DFT results

ZnPdZr$_{4}$ [Cmmm] by r2SCAN, from the optical spectrum -> plasma energy of the free electrons 2.97 eV